Computed values

Crystal, Space group, Case, Theory, Result
rhombohedral ordered SnS0.2Te0.8, R-3m, on the lattice of Ge5STe4, GGA-PBEsol, calculated band gap 0.00 eV
Ti5W3CN3, Imm2, at 8 GPa, r²SCAN, density of states within about 0.4 eV of the Fermi level 0.564 states/eV per atom